First-principles data

Q: What does DFT-r2SCAN give for Y11Pd4Al9 [Cmmm]?
A: The plasma frequency is 2.55 eV, the rms Fermi velocity is 3.45 ×10⁵ m/s, the resistivity times mean free path is 28.8 ×10⁻¹⁶ Ω m², the lowest plasma frequency is 1.45 eV, the highest plasma frequency is 3.74 eV and the resistivity times mean free path along best axis is 14.3 ×10⁻¹⁶ Ω m².

Task: estimate the DFT-r2SCAN result for tetragonal AlIrNbNi [I$\bar{4}$m2].
Answer: plasma frequency 1.42 eV, rms Fermi velocity 2.89 ×10⁵ m/s, resistivity times mean free path 79.1 ×10⁻¹⁶ Ω m², lowest plasma frequency 1.18 eV, highest plasma frequency 1.81 eV and resistivity times mean free path along best axis 45.4 ×10⁻¹⁶ Ω m²

Q: What does DFT-r2SCAN give for hexagonal Co$_{3}$LaSn$_{2}$ [P6$_{3}$/mmc]?
A: The plasma frequency is 2.63 eV, the rms Fermi velocity is 2.57 ×10⁵ m/s, the resistivity times mean free path is 21.9 ×10⁻¹⁶ Ω m², the lowest plasma frequency is 1.83 eV, the highest plasma frequency is 2.95 eV and the resistivity times mean free path along best axis is 18.1 ×10⁻¹⁶ Ω m².

Task: estimate the DFT-r2SCAN result for tetragonal LaP$_{2}$RhRu [I$\bar{4}$m2].
Answer: plasma frequency 3.92 eV, rms Fermi velocity 5.54 ×10⁵ m/s, resistivity times mean free path 18.3 ×10⁻¹⁶ Ω m², lowest plasma frequency 3.82 eV, highest plasma frequency 4.11 eV and resistivity times mean free path along best axis 15.2 ×10⁻¹⁶ Ω m²

Q: What does DFT-r2SCAN give for trigonal C$_{2}$Ge$_{2}$TaTi$_{3}$ [P3m1]?
A: The plasma frequency is 4.82 eV, the rms Fermi velocity is 5.58 ×10⁵ m/s, the resistivity times mean free path is 12.6 ×10⁻¹⁶ Ω m², the lowest plasma frequency is 3.59 eV, the highest plasma frequency is 5.33 eV and the resistivity times mean free path along best axis is 10.6 ×10⁻¹⁶ Ω m².

Task: estimate the DFT-r2SCAN result for V3Cr2Ru3 [Immm].
Answer: plasma frequency 3.82 eV, rms Fermi velocity 3.13 ×10⁵ m/s, resistivity times mean free path 11.4 ×10⁻¹⁶ Ω m², lowest plasma frequency 1.86 eV, highest plasma frequency 4.54 eV and resistivity times mean free path along best axis 8.06 ×10⁻¹⁶ Ω m²

Q: What does DFT-r2SCAN give for orthorhombic Rh$_{5}$Sc [Cmmm]?
A: The plasma frequency is 4.91 eV, the rms Fermi velocity is 3.54 ×10⁵ m/s, the resistivity times mean free path is 7.84 ×10⁻¹⁶ Ω m², the lowest plasma frequency is 3.70 eV, the highest plasma frequency is 5.45 eV and the resistivity times mean free path along best axis is 6.56 ×10⁻¹⁶ Ω m².

Task: estimate the r2SCAN+rVV10 result for BaSnBi [Immm].
Answer: plasma frequency 3.27 eV, rms Fermi velocity 6.19 ×10⁵ m/s, resistivity times mean free path 30.4 ×10⁻¹⁶ Ω m², lowest plasma frequency 2.97 eV, highest plasma frequency 3.46 eV and resistivity times mean free path along best axis 27.8 ×10⁻¹⁶ Ω m²

Q: What does DFT-r2SCAN give for triclinic Ni$_{7}$PdSi$_{8}$ [P$\bar{1}$]?
A: The plasma frequency is 4.67 eV, the rms Fermi velocity is 6.36 ×10⁵ m/s, the resistivity times mean free path is 15.2 ×10⁻¹⁶ Ω m², the lowest plasma frequency is 4.29 eV, the highest plasma frequency is 4.85 eV and the resistivity times mean free path along best axis is 13.8 ×10⁻¹⁶ Ω m².

Q: What does DFT-r2SCAN give for orthorhombic CrNi$_{3}$Rh$_{4}$ [Pmma]?
A: The plasma frequency is 4.36 eV, the rms Fermi velocity is 2.76 ×10⁵ m/s, the resistivity times mean free path is 8.34 ×10⁻¹⁶ Ω m², the lowest plasma frequency is 4.00 eV, the highest plasma frequency is 4.87 eV and the resistivity times mean free path along best axis is 6.73 ×10⁻¹⁶ Ω m².

Q: What does DFT-r2SCAN give for tetragonal ordered Ta$_{0.5}$Nb$_{0.5}$Mo [P4/mmm]?
A: The plasma frequency is 8.18 eV, the rms Fermi velocity is 8.91 ×10⁵ m/s, the resistivity times mean free path is 6.79 ×10⁻¹⁶ Ω m², the lowest plasma frequency is 8.12 eV, the highest plasma frequency is 8.29 eV and the resistivity times mean free path along best axis is 6.64 ×10⁻¹⁶ Ω m².

Task: estimate the DFT-r2SCAN result for monoclinic Au$_{6}$Ba$_{2}$BiGa [C2/m].
Answer: plasma frequency 3.63 eV, rms Fermi velocity 5.54 ×10⁵ m/s, resistivity times mean free path 23.1 ×10⁻¹⁶ Ω m², lowest plasma frequency 2.30 eV, highest plasma frequency 4.69 eV and resistivity times mean free path along best axis 15.0 ×10⁻¹⁶ Ω m²

Task: estimate the DFT-r2SCAN result for Hf2MoZn [P4/mmm].
Answer: plasma frequency 4.82 eV, rms Fermi velocity 4.47 ×10⁵ m/s, resistivity times mean free path 10.0 ×10⁻¹⁶ Ω m², lowest plasma frequency 4.06 eV, highest plasma frequency 5.15 eV and resistivity times mean free path along best axis 8.77 ×10⁻¹⁶ Ω m²

Q: What does DFT-r2SCAN give for ScPdZnGa [F-43m]?
A: The plasma frequency is 4.46 eV, the rms Fermi velocity is 6.21 ×10⁵ m/s and the resistivity times mean free path is 15.7 ×10⁻¹⁶ Ω m².

Q: What does DFT-r2SCAN give for Ba4Cu3Au [Pmm2]?
A: The plasma frequency is 3.11 eV, the rms Fermi velocity is 4.15 ×10⁵ m/s, the resistivity times mean free path is 23.1 ×10⁻¹⁶ Ω m², the lowest plasma frequency is 2.50 eV, the highest plasma frequency is 3.51 eV and the resistivity times mean free path along best axis is 19.0 ×10⁻¹⁶ Ω m².

Q: What does DFT-r2SCAN give for orthorhombic Ag$_{5}$Al$_{7}$ [Pmm2]?
A: The plasma frequency is 5.80 eV, the rms Fermi velocity is 8.06 ×10⁵ m/s, the resistivity times mean free path is 12.8 ×10⁻¹⁶ Ω m², the lowest plasma frequency is 5.54 eV, the highest plasma frequency is 6.14 eV and the resistivity times mean free path along best axis is 11.2 ×10⁻¹⁶ Ω m².